Simulation summary

r2SCAN+U gives Ca1 F6 Mn1 (R-3) a mean phonon frequency (Ca) of 219 cm-1, a mean phonon frequency (Mn) of 389 cm-1 and a mean phonon frequency (F) of 311 cm-1.

r2SCAN+U predicts that Bi2 Ni1 O6 (P42/mnm) has a rms displacement along one axis at 298 K (Bi) of 0.061 Å, a rms displacement along one axis at 298 K (Ni) of 0.068 Å and a rms displacement along one axis at 298 K (O) of 0.090 Å.